DFT results

At the DFT-PBEsol level, Co at the B position in cubic BN (charge q = 0, 2S = 2) (remark: rough, as its electronic state depends on the k-points) shows a distance from Co to N (the 4 nearest N) of 1.77 Å.